## In2Te5 (diindium pentatelluride) (I4/m)
DFT-PBEsol results
remark: doubtful
mean electronic dielectric constant ε∞: 16.25
directionally averaged long-wavelength refractive index: 4.032